formula, system, method, E_vac − E_VBM [eV]
GeO₂, "slab cut parallel to the (001) plane, ~7 Å thick, outermost Ge replaced by Hf", DFT-PBEsol, 3.85